According to PBEsol, diffusion of the O interstitial or interstitialcy along the (10-13) twin boundary in WC-type TaN (remark: not checked against measurements) has a segregation energy relative to the same defect in bulk TaN (negative = favourable) of -3.26 eV.

At the CCSD(T)//ωB97X-D3(BJ) level, the gas-phase ligand exchange RhF6 + In(CH3)3 → Rh(CH3)F5 + In(CH3)2F (remark: not checked against measurements; a large T1 diagnostic; a species has a lower, rearranged form; a species is a high-lying quartet, not what would really form) shows a ΔH_r(T = 298 K) of -202.4 kJ/mol.

At the HSE06 level, the N_C defect near the polar-face SiO2/4H-SiC interface (3.9 Å into the 4H-SiC from interface 1, the Si face, (0001), of 4H-SiC against SiO2, at a site bonded to 4 Si) (remark: one site in one model; one charge is only metastable; this method missed its lab check; includes rebonding) shows a ΔQ = (Σ m_i ΔR_i²)^½ between charge states +1 and -1 of 3.9 amu^½ Å.

According to r²SCAN + T-matrix and Boltzmann transport, interstitial Mn in 3C-SiC in F-43m (charge +2, 5 unpaired electrons, no free-carrier scattering) (remark: this method missed its lab check on dopants that give free carriers; the defect's scattering is probably a little low; leaves out scattering by the defect's spin or reorientation; may not be converged in the phonon mesh) has a defect concentration for a 10% reduction in lattice thermal conductivity at 300 K of 4e+18 cm⁻³ and a defect concentration for a 50% reduction in lattice thermal conductivity at 300 K of 6.9e+19 cm⁻³.

According to r²SCAN+rVV10 on r²SCAN geometries, an extra Co atom in amorphous LaAlO3 (mean over cells' lowest sites) (remark: not checked against measurements; a learned potential made the glass) has a (+3/+2) CTL above the VBM of 1.06 eV, a (+2/+1) CTL above the VBM of 2.44 eV, a (+1/0) CTL above the VBM of 3.11 eV and a (0/−1) CTL above the VBM of 3.74 eV.

According to LAK on r²SCAN geometries, CdTe:I (F-43m, N_I = 4.5×10²⁰ cm⁻³, 3.12% of Te sites) (periodic array of neutral dopants, at the undoped r2SCAN+rVV10 lattice, no spin-orbit coupling) (remark: the same calculation in HSE06 missed its lab check) has a ΔE_BM (pristine host, rigid-band model, equal electron density) of 1.079 eV, a Drude effective mass of the dopant-free host with as many conduction electrons, modelled with rigid bands of 0.356 m₀ and a rigid-band unscreened plasma energy of the pristine host at equal electron density of 1.32 eV.

At the r2SCAN level, the O self-interstitial in beta-Ga2O3 (net spin 1 μB at charge -1 and 0 μB at charge -2, in a metastable form at charge -2) (remark: one charge is never the lowest (negative U)) shows a ΔQ in the one-dimensional configuration coordinate diagram (-1/-2) of 4.74 amu^½ Å and a peak atomic displacement for the -1/-2 charge-state pair of 0.35 Å.

According to rev-vdW-DF2, the reaction Ru(chd)(CO)3* → Ru(chd)(CO)2* + CO* on Ru(10-15) precovered with 11.8 H per nm² (1.69 nm² cell, chd: 1,3-cyclohexadiene) (remark: this method missed its lab check on clean surfaces' barriers; no saddle, as the path falls straight to the products; the top lies below the separated reactants or products) has an E_max of the proposed path vs. gas-phase reactant of -2.49 eV.

According to rev-vdW-DF2, PtSSe on SnS2 with the Se plane at the interface (Se-Pt-S upward), AbC BcA stacking (sites lettered from the bottom, anions in capitals, strained to a common lattice) (remark: not checked against measurements) has a calculated band-gap energy of 0.5 eV.

According to r2SCAN, an O atom (of a hydroxyl; neighbours Zn at 1.94 Å (which has 4 O), Zn at 2.01 Å (4 O), Zn at 2.10 Å (4 O); H at 0.994 Å; 0.99 Å from the defect) at interstitial H (charge +1; as a hydroxyl; nearest metals Zn at 2.5 Å, Ga at 2.5 Å, Zn at 2.5 Å, Zn at 2.6 Å and Zn at 2.7 Å) in Ga-Zn-O in the amorphous phase (Ga:Zn at. ratio 1:5) (remark: such values missed their lab check; a learned potential made the glass) has a nuclear quadrupole coupling constant C_Q of ¹⁷O of -4.35 MHz and an electric field gradient asymmetry parameter of 0.81.

According to r2SCAN, a Te atom occupying an As lattice site complexed with a C atom occupying an As lattice site in zinc-blende AlAs in F-43m (charge 0, Cs symmetry, local vibrational mode: the 2nd highest of 13 found about its light atoms) (remark: further local modes may be missing) has a mode frequency (harmonic) of 612 cm⁻¹, a harmonic frequency calculated in the 64-atom host supercell with one k-point of 619 cm⁻¹ and a harmonic wavenumber ν̃ with the defect's carbon-12 atom replaced by carbon-13 of 592 cm⁻¹.

At the PBEsol on HSE06 geometries level, an O vacancy defect complexed with a W atom occupying a Hf lattice site in ordered Hf0.5Zr0.5O2 in Pc (polar orthorhombic phase, Hf and Zr in alternate (001) planes, charge +1, spin 1/2, on the O site with 2 Hf and 2 Zr at a mean 2.19 Å, about C1 symmetry, nucleus: Hf with 7 O at 2.04 to 2.24 Å, 3.5 Å from the atom with the most spin) (remark: hardly checked against measurements for such a metal; the isotropic part lacks core polarization) shows a Hf-177 isotropic HFCC of 18.1 MHz and a ¹⁷⁷Hf dipolar HFC A_dip (A∥ = A_iso + 2A_dip) of 0.83 MHz.